Calculated properties

At the DFT-r2SCAN level, the (100) surface of Rb3BiS3 (P213) shows a specific surface energy of 0.23 J m-2.
At the r²SCAN+rVV10 level, KZr16Ge16Sb8Te8 (Cmmm) (no spin) shows a calculated Eg of 0.00 eV.
According to DFT-r2SCAN, the (201) surface of ZrIrSi (Pnma) has an E_vac − EF of 4.02 eV.
At the r²SCAN+rVV10 level, the (320) facet of ordered Ga₀.₅Al₀.₅N (Pna2₁, orthorhombic) shows a specific surface energy of 2.45 J m-2.
At the DFT-r2SCAN level, SrZn₃Al₂ intermetallic (Pnma, orthorhombic) shows a V/N of 19.6 A^3/atom.
At the DFT-r2SCAN level, the (210) surface of Ba3BN3 (P4/mmm) shows a specific surface energy of 0.53 J m-2.
At the DFT-r2SCAN level, Zr₂Pd₉Hg intermetallic (P4/mmm, tetragonal) shows a V/N of 16.1 A^3/atom.
According to HSE06+D3, lead indium iodide (PbInI₃) (R3̄, rhombohedral) has a calculated direct band gap of 2.68 eV, a calculated Eg (with SOC) of 1.97 eV, a D_calc of 5.43 g cm⁻³ and an E_compound − E_competing phases of 71 meV per atom.
At the r²SCAN+rVV10 level, InGa₂O₄F (R3m, rhombohedral) shows a V/N of 12.2 A^3/atom.
According to DFT-PBEsol, Sc3Hf3Ru8Bi2 (Pm-3m) has a total magnetic moment per atom of 0.00 μB/atom.
According to DD-r²SCANH, Si12C11 (C222) has a calculated Eg of 1.90 eV.
According to DFT-r2SCAN, tantalum molybdenum oxide (TaMoO₄) (Cmmm, orthorhombic) has a calculated Eg of 0.10 eV.